Calculations on the band of the Si-O stretch of O bonded to three Al and Si (mixed with the symmetric Al-O stretch of O bonded to three Al and Si; one mode per cell) at the reacting site after the step SiMe3(NMe2) → SiMe3* + NMe2* on bare α-Al2O3(0001) (1.4 nm² cell) with PBEsol (remark: other bonds also changed, which the equation doesn't show; the product may have lower forms) yield an average bond length for the stretching mode of 1.792 Å.
Calculations on an O atom (neighbours Zn at 1.99 Å (which has 4 O), In at 2.03 Å (4 O), In at 2.09 Å (6 O)) in a-InGaZnO4 (cooling rate 270 K/ps) (defect-free, quenched sample 7, 1 eV broadening, energy scale calibrated to ZnO's measured peak) with r2SCAN with a full core hole (remark: not checked against measurements; a learned potential made the glass) yield an oxygen K-edge photoabsorption cross section at peak 1 of 3 of 0.73 Mb, a X-ray absorption cross-section σ at the 2nd of 3 O K-edge peaks of 0.99 Mb and an oxygen K-edge X-ray absorption cross section at peak 3 of 3 of 0.76 Mb.
With ωB97M-V//ωB97X-D3(BJ), we obtain for the gas-phase protolysis SiBr(OH)3 + H2O → Si(OH)4 + HBr an enthalpy of reaction at 298 K of -23.4 kJ mol⁻¹, a reaction free energy ΔG at 100 °C and 1 bar of -18.0 kJ mol⁻¹, a reaction free energy ΔG at 200 °C and 1 bar of -16.7 kJ mol⁻¹, a reaction free energy ΔG at 300 °C and 1 bar of -15.6 kJ mol⁻¹ and a reaction free energy ΔG at 400 °C and 1 bar of -14.7 kJ mol⁻¹.
With harmonic transition-state theory on rev-vdW-DF2, we obtain for the reaction HI* → H* + I* on Rh(111) precovered with 2.5 Me-amd per nm² (1.57 nm² cell, Me-amd: N,N'-dimethylacetamidinate) (remark: this method missed its lab check on clean surfaces' barriers; the saddle is mainly another motion than the bond's breaking) a log10(k_1/s⁻¹), forward step, T = 200 °C of 12.4, a log10(k_1/s⁻¹), forward step, T = 300 °C of 12.4, a log10(k_1/s⁻¹), forward step, T = 400 °C of 12.5 and a log10 of the reverse rate coefficient in s⁻¹ per surface site at 300 °C, for unit coverages of the reacting species of -4.6.
With r2SCAN, we obtain for oxygen interstitial defect in a-In-Ga-O, In/Ga = 1/2 (Fermi level at the conduction band minimum, against ½O2) (remark: a learned potential made the glass; not checked against measurements, and a related check on crystals missed) a standard deviation of the defect formation energy across sites (q = -2) of 0.28 eV.
With r2SCAN, we obtain for an O atom (bonded to 1 In and 2 Ga; 2.70 Å from the defect) at an O vacancy holding two H (charge +2; as one H on metal and a hydroxyl; the missing O was bonded to 1 In and 2 Ga; nearest metals Ga at 1.9 Å, In at 1.9 Å, Ga at 3.1 Å, Ga at 3.2 Å and Ga at 3.6 Å) in amorphous multicomponent oxide with In, Ga and Zn cations in a mole ratio of 2:3:1 (remark: such values missed their lab check; a learned potential made the glass; includes a lasting rearrangement of the glass) a ¹⁷O quadrupole coupling C_Q (eQV_zz/h) of 5.72 MHz and an EFG tensor asymmetry of 0.34.
Calculations on an In atom (neighbours O at 2.12, 2.14, 2.15, 2.20, 2.21 and 2.22 Å; nearest metal Ga at 3.15 Å; 2.69 Å from the defect) at interstitial H (charge +1; as a hydroxyl; nearest metals In at 2.5 Å, In at 2.7 Å, Ga at 2.7 Å, In at 2.7 Å and In at 2.9 Å) in amorphous In-Ga-O with In:Ga = 2:1 with r2SCAN ΔSCF (remark: not checked against measurements; a learned potential made the glass; without the cell's charged background, about 0.2 eV higher per unit of positive charge) yield an In 3d core-level shift (CLS) from the mean In binding energy in the pristine film of 0.28 eV.
Calculations on an O atom (in OH; bonded to H, and to 2 Pd of the surface; donating an H bond to O) of reacted H2O2 (split into 2 × OH (on Pd)) on adsorbate-free Pd(111) (coverage 0.95 per nm²) with RPBE ΔSCF on r2SCAN+rVV10 geometries (remark: other products may be lower) yield an E_B(O 1s) (E_F = 0, calibrated to one experimental line) of 529.63 eV.
With HSE06 on r2SCAN geometries, we obtain for an O atom (bonded to 1 Ga and 3 Zn; 2.65 Å from the defect) at an O vacancy (charge +2; the missing O was bonded to 1 Ga and 3 Zn; nearest metals Ga at 2.2 Å, Zn at 2.7 Å, Zn at 2.8 Å, Zn at 2.8 Å and Zn at 3.1 Å) in amorphous Ga-Zn-O with Ga:Zn = 1:1 (remark: such values missed their lab check; a learned potential made the glass; includes a lasting rearrangement of the glass) a ¹⁷O quadrupole coupling C_Q (eQV_zz/h) of -3.12 MHz.
Calculations on a freestanding (001) thin film (t = 1.14 nm) of TaP (space group I4_1md) (8 atomic layers, unlike faces with the top one Ta-terminated, with 9 F atoms/nm² adsorbed in an ordered layer on the top face, 300 K, current along the less conductive in-plane <100> axis) with RPBE on rescaled r2SCAN geometries (remark: not checked against measurements) yield a G_ball/W (ΔE_F = -0.2 eV) of 4.69 G₀/nm, a G_ball/W (ΔE_F = -0.1 eV) of 4.09 G₀/nm, a G_ball/W (ΔE_F = +0.1 eV) of 2.37 G₀/nm and a G_ball/W (ΔE_F = +0.2 eV) of 1.62 G₀/nm.
With ωB97X-D3(BJ), we obtain for ReCl5 + (CH3)3CNH2 → Re((CH3)3CNH)Cl4 + HCl (protonolysis, gas phase) a distance between the Re and Cl atoms of the reacting bond in the first reactant of 2.29 Å, a Re–Cl Mayer bond order in the first reactant (reacting bond) of 1.04, a Hirshfeld atomic charge on rhenium in reactant 1 of 0.46 e, a H–N bond length (reacting bond, second reactant) of 1.02 Å and a MBO of the reacting H–N bond in reactant 2 of 0.99.
With RPBE on r2SCAN geometries, we obtain for a primary Si recoil in SiO2 (α-quartz structure, bonded to 4 O, 180-atom cell at 0 K, kicked about 3° off [11-20], 56° from pointing at a bonded neighbour, on a line that passes 0.3 Å from the Si atom 4.9 Å ahead, one trajectory after a recoil of 35.7 eV) (remark: not checked against measurements) an excess potential energy ΔE_pot over the pristine lattice at the trajectory's highest-energy snapshot of 26.35 eV.
With CCSD(T)//ωB97X-D3(BJ), we obtain for the gas-phase ion-pair formation e⁻ + VCl3(NHMe) → VCl2(NHMe)⁺ + Cl⁻ + e⁻ (remark: not checked against measurements; some of this molecule's thresholds have a large triples correction; spin-contaminated) a thermochemical threshold E_th(0 K) of 8.21 eV.
Calculations on an O atom (bonded to 1 In, 1 Ga and 1 Zn; 2.75 Å from the defect) at an O vacancy holding one H (charge +1; as H on metal; the missing O was bonded to 2 Ga and 1 Zn; nearest metals Ga at 1.8 Å, Zn at 2.2 Å, Ga at 2.9 Å, Zn at 3.1 Å and Zn at 3.2 Å) in amorphous multicomponent oxide with In, Ga and Zn cations in a mole ratio of 1:1:2 with HSE06 on r2SCAN geometries (remark: such values missed their lab check; a learned potential made the glass; includes a lasting rearrangement of the glass) yield a ¹⁷O quadrupole coupling C_Q (eQV_zz/h) of 6.22 MHz.
With LAK ΔSCF on r2SCAN geometries, we obtain for an O atom (neighbours Ga at 1.87 Å (which has 4 O), Ga at 1.88 Å (4 O), Ga at 1.91 Å (4 O); 2.2 Å from the defect) at an O vacancy holding one H (charge +1; as H on metal; the missing O was bonded to 3 Ga; nearest metals Ga at 2.0 Å, Ga at 2.0 Å, Ga at 2.2 Å, Ga at 3.1 Å and Ga at 3.3 Å) in non-crystalline Ga2O3 (remark: not checked against measurements; a learned potential made the glass; without the cell's charged background, about 0.2 eV higher per unit of positive charge) an O 1s core-level shift (CLS) from the mean O binding energy in the pristine film of 0.87 eV.
Calculations on one N2 molecule in glassy Y2Si2O7 (at one cell's lowest site, centred 2.47 Å from the nearest atom of the undisturbed glass, closest contact N to O 2.54 Å) with PBE0-D3(BJ) on r2SCAN+rVV10 geometries (remark: not checked against measurements; a learned potential made the glass) yield a gas insertion energy E_ins (w.r.t. the free gas, negative for binding) of 0.32 eV.